DFT results

1. Rb2Cr2TiSe6 (space group C2/m, #12): r²SCAN+rVV10 V/N 25.8 Å³ per atom